First-principles data

Within r2SCAN with HSE06's shift, a-GeAsTe (atomic ratio Ge:As:Te = 20:19:61) (remark: a learned potential made the glass) is found to have a refractive index at 1550 nm of 4.453.
Within r2SCAN with HSE06's shift, a-GeAsSe (atomic ratio Ge:As:Se = 10:17:73) (remark: a learned potential made the glass) is found to have a refractive index at 1550 nm of 2.625.